Computed values

Compound & Space group & Case & Method & Remark & Result \\
\hline
GaSb & F-43m, no. 216 & Ga knock-on, E_recoil = 7.57 eV, single run, T = 0 K, N = 144 atoms, CN = 4 (Sb), PKA direction [-1 1 0.2], 43° off the PKA→Sb bond vector, impact parameter b = 0.6 Å to Ga 4.3 Å ahead & r2SCAN molecular dynamics & - & time of maximum potential energy 222.9 fs; PKA displacement magnitude Δr at maximum E_pot 4.18 Å; shortest Ga-Ga interatomic distance in the supercell during the trajectory 2.61 Å; shortest Ga-Sb interatomic distance in the supercell during the trajectory 2.15 Å; shortest Sb-Sb interatomic distance in the supercell during the trajectory 3.12 Å \\
Si2N2O & - & Si knock-on, sinoite structure, axes c < b < a, bonded to 3 N and 1 O, 200-atom cell at 0 K, recoil about 3° off [010] and 31° from pointing at a bonded neighbour, passing 0.9 Å from the N atom 1.5 Å ahead, single trajectory at 51.4 eV & r2SCAN molecular dynamics & - & time of maximum potential energy 80.9 fs; PKA displacement magnitude Δr at maximum E_pot 6.37 Å; shortest N-N interatomic distance in the supercell during the trajectory 1.35 Å; shortest N-O interatomic distance in the supercell during the trajectory 2.27 Å; shortest N-Si interatomic distance in the supercell during the trajectory 1.22 Å; shortest O-O interatomic distance in the supercell during the trajectory 2.40 Å \\
WS2 & - & W knock-on, 2H, bonded to 6 S, 150-atom periodic cell, 0 K, lattice optimised with r2SCAN+rVV10, four-index PKA direction [1 -0.71 -0.29 -0.73], 24° from the closest bond, path 1.0 Å from the S atom lying 2.2 Å ahead, E_R = 18.8 eV (single run) & r2SCAN molecular dynamics & - & time of maximum potential energy 184.2 fs; PKA displacement magnitude Δr at maximum E_pot 3.29 Å; shortest S-S interatomic distance in the supercell during the trajectory 2.21 Å; shortest S-W interatomic distance in the supercell during the trajectory 1.87 Å; shortest W-W interatomic distance in the supercell during the trajectory 2.36 Å \\
InGaZnO4 & - & O knock-on, layered Ga/Zn-ordered structure (b < a < c), 1 Ga + 3 In bonded neighbours, 182-atom box, T = 0 K, kick tilted about 3° from [100], 62° off the nearest bond direction, miss distance 0.9 Å to the In atom 3.9 Å ahead, single 14.3 eV run & r2SCAN molecular dynamics & may be off, as a trajectory didn't conserve energy well & time of maximum potential energy 125.8 fs; PKA displacement magnitude Δr at maximum E_pot 3.79 Å; shortest Ga-Ga interatomic distance in the supercell during the trajectory 2.96 Å; shortest Ga-In interatomic distance in the supercell during the trajectory 3.25 Å; shortest Ga-O interatomic distance in the supercell during the trajectory 1.69 Å; shortest Ga-Zn interatomic distance in the supercell during the trajectory 2.87 Å \\